We ran HISS on a (0001) slab of trigonal Mg2Sc3Pd4 intermetallic (P-3m1) (8.7 Å film) and found that its calculated energy gap is 0.00 eV.
When a Na_Al center in D0a Cu3Al (25% Na) is calculated with LDA, the electronic density of states near the Fermi level (within about 0.4 eV) is 0.299 states/eV per atom.
In experiments on undoped V2O5 (Pmmn), the band gap is 2.17 eV. We ran HSE on a Hf_V center in high-pressure delta-vanadium pentoxide (12.5% Hf) and found that its calculated largest gap near EF is 2.745 eV and its calculated ε(lowest unoccupied) − ε(highest occupied) is 0.000 eV.
When a (010) slab of monoclinic Zr2TiC2 (zirconium titanium carbide) (C2/m) (9.3 Å film) is calculated with r²SCAN, the surface energy γ is 1.70 J/m2.
We ran rev-vdW-DF2 on rhombohedral BaPtAl2 intermetallic (R3m) and found that its electronic density of states near the Fermi level (within about 0.2 eV) is 0.729 states/eV per atom and its mean magnitude of the group velocity on the Fermi surface is 3.539 10⁵ m/s.
When a neutral Ti_Zn center (site 5 of 5) in tetragonal TiAg3Zn12 intermetallic (P4/mmm) (32-atom cell) is calculated with HISS, the electronic density of states near the Fermi level (within about 0.4 eV) is 0.285 states/eV per atom.
We ran r²SCAN on hexagonal ordered Al0.125Ga0.875B2 (P6/mmm) and found that its formation enthalpy is 0.36 eV atom⁻¹.
When a (010) slab of orthorhombic Ca2MnO4 (dicalcium manganate) (Pbam) (9.2 Å film) is calculated with r²SCAN+rVV10 (remark: doubtful: it includes the strain energy of another functional's geometry), the surface energy γ is 1.96 J/m2.
We ran GGA-PBEsol on a neutral Va_Tl center (4-fold site) in monoclinic Tl2CO3 (thallium carbonate) (C2/m) (36-atom cell, from the pure elements) and found that its E_form is 2.16 eV.
We ran GGA-PBEsol on monoclinic PbTi3O7 (lead titanium oxide) (P21/m) and found that its median ħω of optical transitions is 5.587 eV.
We ran r²SCAN+SOC on monoclinic Cd3Hg4ZnTe8 (cadmium mercury zinc telluride) (Pm) and found that its calculated ε(lowest unoccupied) − ε(highest occupied) is 0.000 eV.
When a neutral Va_N center (2-fold site) in monoclinic BaN3Cl (P21/m) (30-atom cell) is calculated with GGA-PBEsol, the net spin magnetic moment per cell is 1 Bohr magnetons.
We ran r²SCAN on tetragonal Ba2Au4AlGe3 (barium gold aluminum germanide) (P-4m2) and found that its electronic density of states near the Fermi level (within about 0.4 eV) is 0.435 states/eV per atom.
We ran r²SCAN on a Sc_Ba center (10-fold site) in tetragonal Ba3SiO5 (tribarium silicate) (I4/mcm) (1 in 12) and found that its energy of substitution is 1.63 eV.
We ran r²SCAN+rVV10 on an Ag_Pd center in tetragonal FePtPdCu intermetallic (I-4m2) (1 in 8) and found that its electronic density of states near the Fermi level (within about 0.4 eV) is 0.415 states/eV per atom, its spin polarisation near the Fermi level is -41.99 %, its net spin magnetic moment per cell is 31.62 Bohr magnetons and its highest spin magnetic moment among all atomic sites is 3.465 Bohr magnetons.
We ran PET-OMAD-S (machine-learned potential) on tetragonal Ag7Cu3 intermetallic (P4mm) (remark: without LO-TO splitting) and found that its maximum zone-center phonon frequency (no LO-TO splitting) is 220 cm-1.